Simulation summary

Calculations on a Va_Rh (q = 0) center (next to 2 Co and 10 Rh) in Rh7Co2 [P-31m] (supercell of 27 atoms) with r2SCAN+rVV10 (remark: not the ground state) yield a density of states within about 0.4 eV of the Fermi level of 1.228 states/eV per atom, a spin polarisation near the Fermi level of -10.29 %, a net spin moment of the cell of 25.28 μB and a largest spin moment on one atom of 2.289 μB.